Calculated properties

1. hexagonal Au1 Ba1 O2 in P63/mmc, no. 194, S_O center, site fraction 1/16: TM substitutional energy 1.45 eV
2. orthorhombic La1 Lu1 O6 Sc2 in Imm2, no. 44, Hf_Sc center, site fraction 1/6: HSE06 hybrid DFT (remark: doubtful: it includes the strain energy of another functional's geometry) substitutional energy 2.15 eV
3. orthorhombic Co6 Hf2 Si6 Zr1 in Fmmm, no. 69, Bi_Si center (site 2 of 2), site fraction 1/18: r2SCAN+rVV10 substitutional energy 4.25 eV
4. hexagonal Ag3 Al2 Sr1 in P6/mmm, no. 191, Pd_Ag center, site fraction 1/18: r2SCAN meta-GGA substitutional energy -1.19 eV
5. Ca2Ni4AlSi3 in C222, Ge substituting for Si (4-fold site), 1 in 9: HSE06 hybrid DFT substitutional energy 0.11 eV
6. Ba2IrCu in R3m, Ag substituting for Cu, 1 in 7: r2SCAN meta-GGA substitutional energy 0.19 eV
7. stannite CZGSe in I-42m, no. 121, Fe_Zn center, site fraction 1/4: HSE06 hybrid DFT (remark: doubtful: it includes the strain energy of another functional's geometry) substitutional energy 0.23 eV
8. Cu2HgSiS4 in Pmn21, V substituting for Si, 1 in 4: SevenNet-0 (machine-learned potential) substitutional energy -0.36 eV
9. B11 TiAg, K substituting for Ti, 1 in 16: r2SCAN meta-GGA substitutional energy 4.70 eV
10. orthorhombic Ga2 O4 Sn1 in Ama2, no. 40, Cl_O center (site 1 of 3), site fraction 1/24: DFT-LDA (remark: doubtful: it includes the strain energy of another functional's geometry) substitutional energy 3.66 eV
11. fergusonite yttrium niobate in C2/c, no. 15, substitutional vanadium on the Nb site, site fraction 1/4: DFT (PBEsol) substitutional energy 1.32 eV
12. kesterite-type Cu2ZnGeTe4, Nb_Cu center (site 2 of 2), site fraction 1/8: HSE06 hybrid DFT (remark: doubtful: it includes the strain energy of another functional's geometry) substitutional energy 1.79 eV
13. IrRh4 in R-3m, Co substituting for Rh (next to 3 Ir and 9 Rh), 1 in 28: r2SCAN+rVV10 (remark: doubtful: it includes the strain energy of another functional's geometry) substitutional energy 0.21 eV
14. orthorhombic SiSe2 in Ibam, Pd substituting for Si, 1 in 16: r2SCAN meta-GGA (remark: doubtful: it includes the strain energy of another functional's geometry) substitutional energy 2.58 eV
15. Ti4Pt4GeSi3 in I-42m, Pb substituting for Si (site 2 of 2), 1 in 6: DFT (PBEsol) substitutional energy 1.78 eV
16. AgF3 in Im-3, Cl substituting for F, 1 in 24: SevenNet-0 (machine-learned potential) (remark: doubtful) substitutional energy 1.20 eV
17. D022 Pd3In, Au_In center, site fraction 1/8: HSE06 hybrid DFT (remark: doubtful) substitutional energy 2.09 eV
18. trigonal Mo1 S1 Se3 Ta1 in P3m1, no. 156, Sb_S center (next to 3 Mo), site fraction 1/6: r2SCAN+D3(BJ) substitutional energy 2.28 eV
19. PdNb2Te6, Ir substituting for Nb in a sheet, 1 in 6: r2SCAN meta-GGA substitutional energy 1.86 eV
20. monoclinic Cd1 Hg2 S1 Te2 in Cm, no. 8, Mg_Cd center, site fraction 1/6: r2SCAN+D3(BJ)+SOC (remark: doubtful: it includes the strain energy of another functional's geometry) substitutional energy -1.34 eV
21. InGaSe3 in P21/m, Mg substituting for In, 1 in 8: HSE06+D3(BJ) (remark: doubtful: it includes the strain energy of another functional's geometry) substitutional energy -0.34 eV
22. TiPo in P63/mmc, Zr substituting for Ti, 1 in 18: DFT (PBEsol) substitutional energy -0.47 eV
23. rhombohedral Co1 Mo2 Ru1 Ta4 in R-3m, no. 166, substitutional vanadium on the Mo site, site fraction 1/8: DFT (PBEsol) substitutional energy 0.26 eV
24. tetragonal Al3 Si1 Sr1 in I4mm, no. 107, Sb_Si center, site fraction 1/5: DFT-LDA (remark: doubtful: it includes the strain energy of another functional's geometry) substitutional energy 0.26 eV
25. SiGe in P4122, Sb substituting for Si, 1 in 32: r2SCAN meta-GGA (remark: doubtful) substitutional energy 0.95 eV
26. trigonal Cd4 Se7 Te1 Zn4 in P3m1, no. 156, In_Cd center (site 3 of 4), site fraction 1/12: DFT (PBEsol) substitutional energy 0.86 eV
27. cubic Ir2 La2 O7 in Fd-3m, no. 227, F_O center (next to 4 La), site fraction 1/28: DFT (PBEsol) substitutional energy 0.02 eV
28. monoclinic ordered InP0.4Sb0.6 in Cm, no. 8, Sn_In center (site 3 of 5), site fraction 1/15: r2SCAN+rVV10 (remark: doubtful) substitutional energy 0.93 eV
29. orthorhombic strontium orthostannate in Cmce, no. 64, Nb_Sn center, site fraction 1/4: DFT (PBEsol) substitutional energy -2.29 eV
30. D019 MoCo3, Hf_Mo center, site fraction 1/6: r2SCAN+rVV10 (remark: doubtful: it includes the strain energy of another functional's geometry) substitutional energy -0.89 eV
31. D024 TiPd3, Gd_Ti center (site 2 of 2), site fraction 1/12: DFT (PBEsol) substitutional energy -0.64 eV
32. cubic BaZrO3 in Pm-3m, Lu substituting for Ba, 1 in 8: r2SCAN+SOC (remark: doubtful) substitutional energy 2.31 eV